Computed values

HSE06 hybrid DFT gives the neutral Zn vacancy (V_Zn) (next to 2 Ni and 8 Zn) in Zn11NiY [P-1] (calculated in a cell of 26 atoms) a density of states within about 0.4 eV of the Fermi level of 0.327 states/eV per atom. rVV10 gives Br at the Se position (Br_Se) (site 4 of 6) in ordered Hf0.25Zr0.75Se1.5Te0.5 [Cm] (1 of 24 replaced) a density of states within about 0.4 eV of the Fermi level of 0.272 states/eV per atom. r2SCAN meta-GGA predicts that B at the C position (B_C) in discandium carbide (Sc2C) [P-3m1] (1 of 9 replaced) has a density of states within about 0.4 eV of the Fermi level of 0.738 states/eV per atom. DFT (PBEsol) gives neutral antisite Ge on the Pt sublattice (Ge_Pt) (5-fold site) in InPt3La2Ge4 [P-4m2] (calculated in a cell of 30 atoms) a density of states within about 0.4 eV of the Fermi level of 0.302 states/eV per atom. rev-vdW-DF2 gives Cu at the Pt position (Cu_Pt) (site 3 of 3) in Pt5Rh [P4/mmm] (1 of 45 replaced) a density of states within about 0.4 eV of the Fermi level of 1.473 states/eV per atom. DFT (PBEsol) gives La at the Y position (La_Y) (next to 3 P and 3 Te) in Y8P3Te4Se [R-3m] (1 of 16 replaced) a density of states within about 0.4 eV of the Fermi level of 0.368 states/eV per atom. DFT (PBEsol) predicts that C14 HfMn2 [P63/mmc] has a density of states within about 0.4 eV of the Fermi level of 1.264 states/eV per atom, a spin polarisation near the Fermi level of 10.60 % and a largest spin moment on one atom of 0.683 μB. DFT (PBEsol) gives the neutral N vacancy (V_N) (site 2 of 3) in Zr7CN6 [C2/m] (calculated in a cell of 42 atoms) a density of states within about 0.4 eV of the Fermi level of 0.312 states/eV per atom.